Calculations on monoclinic Cu2GeSSe2 [Cc] with HSE06 hybrid DFT yield a theoretical least direct gap of 0.72 eV and a theoretical band gap with spin-orbit coupling of 0.70 eV.